Computed values

[r2SCAN] Ga3Al5P7As in R3m: ΔE_f = -0.6 eV/atom
[r2SCAN] Zn2SnCdTe4 in I-4: ΔE_f = -0.4 eV/atom
[HSE06] Co6Hf2C in Fm-3m (remark: doubtful: it includes the strain energy of another functional's geometry): ΔE_f = -0.1 eV/atom
[TM] Mo3Ta4 in C2/m (remark: doubtful: it includes the strain energy of another functional's geometry): ΔE_f = -0.2 eV/atom